Formula & Space group & System & Method & Remark & Result \\
\hline
the gas-phase ion-pair formation e⁻ + TeHF → TeH⁺ + F⁻ + e⁻ & - & - & r2SCAN-D4//ωB97X-D3(BJ) & not checked against measurements & thermodynamic threshold energy at 0 K 9.13 eV \\
gas-phase dissociative electron attachment e⁻ + Te(vinyl) → Te + C2H3⁻ & - & - & CCSD(T)//ωB97X-D3(BJ) & not checked against measurements & thermodynamic threshold energy at 0 K 1.92 eV \\
LiNbO3-type lithium tantalate & - & interstitial Ti atom (Tiᵢ), dopant-favourable growth limit, μ_Ti − μ_Ti(elemental) = -1.33 eV & r2SCAN with HSE06 band edges & a lower state may be missing; not checked against measurements & formation energy at the VBM for charge state +2 -6.79 eV \\
scission of surface-bound CF₃C(O)CC(CF₃)O into surface-bound CC(CF₃)O and CF₃CO on Ir(111) & - & - & optB88-vdW//rev-vdW-DF2 & the same calculation in rev-vdW-DF2 missed its lab check & ETS − EIS, with the adsorbed reactant as initial state 0.70 eV \\
MoSi2 & I4/mmm & free-standing 1.13 nm thick (110) film, 5 atomic layers & RPBE on rescaled r2SCAN geometries & not checked against measurements & energy per atom relative to the bulk crystal at 0 K 0.303 eV/atom; surface excess energy based on nominal area at 0 K 2.02 J m-2 \\
bare NiAl(110) & - & F atom (bonded to C; one of 6 alike) of intact adsorbed hexafluoroacetylacetone (enol), coverage 1.08 per nm² & RPBE ΔSCF on r2SCAN+rVV10 geometries & not checked against measurements & core-level F 1s binding-energy shift (relative to F bonded to C in gaseous Hhfac, 1.34 Å from its heavy neighbour, after adding the adsorbate-free surface's work function) -2.22 eV \\
wurtzite-phase ZnO(0001) ALD starting surface with 5.6 bridging hydroxyls (OH) per nm² & - & reaction O-H* + MoO2Cl2 → O-MoO2Cl* + HCl (first ligand exchange), 1.08 nm² supercell & ωB97M-V//r2SCAN+rVV10 & r2SCAN+rVV10 missed its lab check on barriers; a higher saddle may lie on the way; a more strongly bound state lies off this path; other bonds change too; the polar slab has an unscreened field & ΔE‡ (from the adsorbed state) 1.54 eV; ΔE‡_overall, largest rise from any state to a subsequent one, desorption step included 1.54 eV \\
Cl on O's site in amorphous InGaZnO4 of low density (5.24 g/cm³) & - & mean over sites & HSE06 (relaxed in HSE06) & a learned potential made the glass; not checked against measurements & reaction energy for filling the oxygen vacancy with ½Cl₂ (charge state 0 → +1, Fermi level at the CBM, negative if favorable) -2.04 eV; reaction energy for filling the oxygen vacancy with ½Cl₂ (charge state +2 → +1, Fermi level at the CBM, negative if favorable) -2.60 eV \\
cubic nickel disilicide & Fm3̄m, No. 225 & Ni vacancy defect (Vac(Ni)) & r²SCAN & - & ΔV_rel, 96-site supercell -5.8 Å³ \\
hexagonal aluminum nitride & P6₃mc, No. 186 & B4 structure, uniaxial strain εzz with z ⊥ (0001), εxx = εyy = 0 & r²SCAN & - & true stress in tension at 16.5% strain 41.1 GPa; true stress in tension at 18% strain 39.6 GPa \\
diamond cubic Si & Fd-3m & Re on Si's site & DD-RSH-CAM & - & d_min(Re–Si), q = 0 2.35 angstrom; Δr(Re) from the lattice site, q = 0 0.10 angstrom \\
Ca-doped rocksalt Al₀.₇₅Sc₀.₂₅N with 6.25% cation substitution and charge-compensating vacancies on 2.08% of the nitrogen sites & - & relaxed lattice parameters and positions (zero stress), one Al₃₃Sc₁₂Ca₃N₄₇ SQS, no configurational averaging & r2SCAN+rVV10 & - & average QTAIM atomic charge of Al 2.52 e; average QTAIM atomic charge of Sc 1.89 e; average QTAIM atomic charge of Ca 1.37 e; average QTAIM atomic charge of N -2.33 e \\